DFT-r2SCAN gives hexagonal Mo₂Co₃Ir₃ (P6̄m2, No. 187) a field gradient Vzz (Co) of -1.92 ×10²¹ V/m², a field gradient's asymmetry (Co) of 0.64, a quadrupole coupling size (Co) of 19.5 MHz and a highest NQR line (Co) of 4.00 MHz. r2SCAN+rVV10 gives Sr2Ca3As4 (P21/c) a field gradient Vzz (Sr) of -5.99 ×10²¹ V/m², a field gradient's asymmetry (Sr) of 0.73, a quadrupole coupling size (Sr) of 44.2 MHz and a highest NQR line (Sr) of 7.03 MHz. r2SCAN+rVV10 predicts that tetragonal Ba₈Bi₅I (I4̄, No. 82) has a field gradient Vzz (I) of 2.17 ×10²¹ V/m², a field gradient's asymmetry (I) of 0.00, a quadrupole coupling size (I) of 36.1 MHz and a highest NQR line (I) of 10.8 MHz. DFT-r2SCAN predicts that trigonal AcGa(PO₄)₂ (P3̄, No. 147) has a field gradient Vzz (Ga) of -1.51 ×10²¹ V/m², a field gradient's asymmetry (Ga) of 0.00, a quadrupole coupling size (Ga) of 6.25 MHz, a highest NQR line (Ga) of 3.13 MHz, a field gradient Vzz (Ac) of -10.4 ×10²¹ V/m² and a field gradient's asymmetry (Ac) of 0.00. DFT-r2SCAN predicts that KNaTeO3·3H2O (P31c) has a field gradient Vzz (K) of -1.39 ×10²¹ V/m², a field gradient's asymmetry (K) of 0.00, a quadrupole coupling size (K) of 2.03 MHz, a highest NQR line (K) of 1.01 MHz, a field gradient Vzz (Na) of 0.25 ×10²¹ V/m² and a field gradient's asymmetry (Na) of 0.00. r2SCAN+rVV10 gives CaLaAu2Sb2 (P63/mmc) a field gradient Vzz (Ca) of 0.29 ×10²¹ V/m², a field gradient's asymmetry (Ca) of 0.00, a quadrupole coupling size (Ca) of 0.288 MHz, a highest NQR line (Ca) of 0.062 MHz, a field gradient Vzz (La) of 4.71 ×10²¹ V/m² and a field gradient's asymmetry (La) of 0.00. DFT-r2SCAN predicts that hexagonal Hf₃RuAl₃Si₂ (P6̄2m, No. 189) has a field gradient Vzz (Si) of -1.89 ×10²¹ V/m² and a field gradient's asymmetry (Si) of 0.00. DFT-r2SCAN predicts that monoclinic Zn₅GaAl₆ (C2/m, No. 12) has a field gradient Vzz (Ga) of -3.16 ×10²¹ V/m², a field gradient's asymmetry (Ga) of 0.00, a quadrupole coupling size (Ga) of 13.1 MHz and a highest NQR line (Ga) of 6.54 MHz.